1. FrIrF₆ (No. 12): DFT (r2SCAN) E_f -2.13 eV per atom